DFT results

crystal, space group, system, functional, remark, result
TaSi₂, P6₂22, "vacancy-assisted Ir migration, Ta sublattice, paired with V_Ta, rich limits at the elemental references or the onset of spontaneous vacancy formation, other compounds not considered", PBEsol on r²SCAN geometries, the same calculation in r2SCAN missed its lab check; an upper bound; a lower path may be missing; diffusion in real samples may be far faster, activation energy for diffusion including vacancy formation in the tantalum-rich limit 8.77 eV; activation energy for diffusion including vacancy formation in the silicon-rich limit 7.03 eV
NbAl₃, I4/mmm, "vacancy-assisted Ge migration, Al sublattice, paired with V_Al, rich limits at the elemental references or the onset of spontaneous vacancy formation, other compounds not considered", r2SCAN, this method missed its lab check; diffusion in real samples may be far faster, activation energy for diffusion including vacancy formation in the niobium-rich limit 2.63 eV; activation energy for diffusion including vacancy formation in the aluminum-rich limit 3.27 eV
HfB₂, P6/mmm, "vacancy-assisted Os migration, Hf sublattice, paired with V_Hf, rich limits at the elemental references or the onset of spontaneous vacancy formation, other compounds not considered", PBEsol on r²SCAN geometries, the same calculation in r2SCAN missed its lab check; may not be converged with the cell's size; an upper bound; diffusion in real samples may be far faster, activation energy for diffusion including vacancy formation in the hafnium-rich limit 10.07 eV; activation energy for diffusion including vacancy formation in the boron-rich limit 6.83 eV
ZrC, Fm-3m, "Co migration by the vacancy mechanism, on Zr's site, paired with a vacancy of Zr, rich limits set by the pure elements or spontaneous vacancies, ignoring other compounds", PBEsol on r²SCAN geometries, the same calculation in r2SCAN missed its lab check; a lower path may be missing; diffusion in real samples may be far faster, activation energy for diffusion including vacancy formation in the zirconium-rich limit 9.20 eV; activation energy for diffusion including vacancy formation in the carbon-rich limit 8.23 eV